{"compound": "amorphous In-Ga-Zn oxide (In:Ga:Zn = 3:2:1)", "system": "O atom (bonded to 1 In, 1 Ga and 2 Zn at 1.88 to 2.38 Å), defect-free, quenched sample 6", "method": "r²SCAN with semicore states", "remark": "such values missed their lab check; a learned potential made the glass", "electric quadrupole coupling constant C_Q of the O-17 nucleus [MHz]": -3.09}
{"compound": "clean (110)-oriented GaAs surface", "system": "Cl atom (bonded to Ga of the surface) of reacted SiHCl3 (split into Cl2HSi (on As) and Cl (on Ga)), θ = 0.74 nm⁻²", "method": "PBEsol ΔSCF on r²SCAN+rVV10 geometries", "remark": "not checked against measurements; other products may be lower", "Cl 2p3/2 XPS chemical shift referenced to the Cl atom bonded to Si in the free SiHCl3 molecule [eV]": -3.70}
{"compound": "amorphous ternary oxide containing indium and zinc in a mole ratio of 1 to 5", "system": "O atom (bonded to 2 In and 1 Zn; 3.10 Å from the defect) at an O vacancy holding one H (charge +1; as H on metal; the missing O was bonded to 2 In and 2 Zn; nearest metals Zn at 1.9 Å, In at 2.2 Å, In at 2.4 Å, Zn at 2.7 Å and Zn at 3.6 Å)", "method": "LAK on r²SCAN geometries", "remark": "such values missed their lab check; a learned potential made the glass", "electric quadrupole coupling constant C_Q of the O-17 nucleus [MHz]": 4.39}
{"compound": "Ta(110) (clean surface)", "system": "Cl atom (bonded to 4 Ta of the surface) of reacted TaCl5 (split into Cl3Ta (on Ta) and 2 × Cl (on Ta)), θ = 0.81 nm⁻²", "method": "RPBE ΔSCF on r²SCAN+rVV10 geometries", "remark": "its lab check passed, but had no case like this; other products may be lower", "BE(Cl 2p3/2) relative to the Fermi edge with single-line experimental calibration [eV]": 199.87}
{"compound": "gaseous Hf(SiH3)(NMe2)3", "system": "name: tris(dimethylamido)(silyl)hafnium", "method": "ωB97X-D3(BJ)", "internuclear separation R(Hf–Si) [Å]": 2.737, "distance from the hafnium centre to a ligand nitrogen atom [Å]": 2.024, "N-Hf-N bond angle [deg]": 113, "bond angle ∠(N–Hf–Si) [deg]": 106}
{"compound": "ZrO2:Sr (Pca2₁, 6.25% cation-site substitution, 3.12% of O sites vacant for charge balance)", "system": "(001) film, εxx = εyy = 0%, single SQS cell (Zr30Sr2O62), lowest unconstrained switching pathway found, 32 f.u. switched", "method": "HSE06 on r²SCAN+rVV10 geometries", "remark": "not checked against measurements", "activation barrier for ferroelectric switching [meV per formula unit]": 35.2}
{"compound": "Si(100)-(2×1), with one H on each dimer atom", "system": "etch step (*Si)2(*SiH)CH + H(g) → (*Si)(*SiH)CH2 + *Si• (H• breaking the C-Si back bond, from the C side; C in place of the reacting Si atom), 1.18 nm² cell", "method": "RPBE//r²SCAN+rVV10", "remark": "not checked against measurements", "product energy minus the sum of the isolated reactant energies [eV]": -1.40}
{"compound": "Si vacancy near the interface of nitrided SiO2 on Si(110)", "system": "8.4 Å from interface 1 into the Si, bonded to 4 Si atoms", "method": "r2SCAN meta-GGA", "remark": "one site in one model; shallow levels aren't counted", "stable charge state q for EF = EV (Si) [e]": 0.00, "stable defect charge at the n-type limit of the Si gap (EF = E_CBM) [e]": -2}
{"compound": "MgZnSe2", "space_group": "P-4m2", "system": "interstitial As, an ordered alloy", "method": "G0W0 from r²SCAN + r²SCAN+rVV10 relaxation energies", "remark": "a lower state may be missing; the guest may have taken a host atom's site; a charge may not be stable; the host's gap may be too narrow; not converged with the cell's size; not checked against measurements", "(2+/+) thermodynamic transition level above the valence band edge [eV]": 0.74}
{"compound": "amorphous HfO2 sandwiched between W(110) electrodes with 6.2 additional O atoms/nm²", "system": "O atom (bonded to 3 W at 2.06 to 2.35 Å and 1 Hf at 2.06 Å; 2.6 Å from the defect's centre; 1.4 Å outside the electrode's outer plane) at interstitial O (1.3 Å outside the electrode's outer plane) in a stack", "method": "r²SCAN ΔSCF", "remark": "atoms' shifts narrowly missed their lab check; one small model of the interface; the stack has a lower, rebuilt form; includes a wider rearrangement of the stack; the oxide's binding energies are probably too high", "O 1s CEBE (zero at EF, scale calibrated to one measured line) [eV]": 531.27}
{"compound": "rutile GeO2", "space_group": "P42/mnm", "system": "F on O's site next to a vacancy of O, charge 0, spin 1/2, about C2v symmetry, nucleus: O with 3 Ge at 1.84 to 1.99 Å, 1.99 Å from the atom with the most spin, mean of 4 alike", "method": "r²SCAN on HSE06 geometries", "remark": "in a test radical the isotropic part was over 25% off the all-electron value", "isotropic ¹⁷O hyperfine constant A_iso [MHz]": -70.3, "anisotropic part b of the ¹⁷O hyperfine interaction (A∥ = a_iso + 2b) [MHz]": -7.37}
{"compound": "a-InGaZnO (In:Ga:Zn = 2:1:3)", "system": "Zn atom (bonded to 5 O; 3.33 Å from the defect) at an O vacancy (charge 0; the missing O was bonded to 1 In, 1 Ga and 2 Zn; nearest metals Zn at 1.6 Å, Zn at 1.6 Å, In at 2.0 Å, Ga at 2.3 Å and Zn at 3.3 Å)", "method": "r2SCAN meta-GGA", "remark": "not checked against measurements; a learned potential made the glass; with the core hole its sign may differ", "initial-state Zn 1s core-level binding energy shift relative to the Zn average in the defect-free film [eV]": 0.00, "Zn 1s binding energy shift in the initial-state approximation, relative to the same atom without the defect [eV]": 0.11}
{"compound": "reactant complex of the gas-phase ligand exchange MoCl5 + Al(N(CH3)2)3 → Mo(N(CH3)2)Cl4 + Al(N(CH3)2)2Cl", "system": "spin multiplicity 2", "method": "r²SCAN-D4//ωB97X-D3(BJ)", "remark": "not checked against measurements", "ΔH_298 with respect to the isolated reactants [kJ mol⁻¹]": -78.7}
{"compound": "the reaction CH3OH* → CH3* + OH* on Mo(110) precovered with 5.3 Cl per nm²", "system": "1.12 nm² cell", "method": "rev-vdW-DF2", "remark": "this method missed its lab check on clean surfaces' barriers; the layer rearranges into a higher form than its reference, and a lower one may exist; a structure isn't fully relaxed; a lower path, on which other bonds change too, may exist", "reverse Ea relative to isolated adsorbed products [eV]": 2.48}
{"compound": "amorphous ternary oxide containing indium and zinc in a mole ratio of 2 to 1", "system": "O atom (bonded to 4 In; 2.78 Å from the defect) at interstitial H (charge -1; as H on metal; nearest metals In at 1.8 Å, In at 1.8 Å, In at 3.2 Å, In at 3.5 Å and In at 3.6 Å)", "method": "r2SCAN meta-GGA", "remark": "such values missed their lab check; a learned potential made the glass; usually not the lowest form at this charge; includes a lasting rearrangement of the glass", "electric quadrupole coupling constant C_Q of the O-17 nucleus [MHz]": 3.03, "EFG tensor asymmetry": 0.82}
{"compound": "uncovered, distorted (100) face of TaN in its cubic phase", "system": "C atom (in C6H18N3Sn; bonded to 3 H and N; one of 6 alike) of reacted Sn(NMe2)4 (split into C6H18N3Sn (on Ta) and C2H6N (on Ta)), θ = 0.65 nm⁻²", "method": "r²SCAN ΔSCF on r²SCAN+rVV10 geometries", "remark": "its lab check passed, but had no case like this; the thin slab distorts; the surface is metastable, as it has a lower form; the slab is probably too thin, so it may be 0.4 eV off; other products may be lower", "BE(C 1s) relative to the Fermi edge with single-line experimental calibration [eV]": 286.24}